Computed values

Li5Ni2Fe5O12 (space group P2/m, monoclinic) by r2SCAN+U → rigidity modulus 85 GPa, elastic modulus (E) 213 GPa
Na2MgGeO4 (space group I-4, tetragonal) by r²SCAN → incompressibility 68 GPa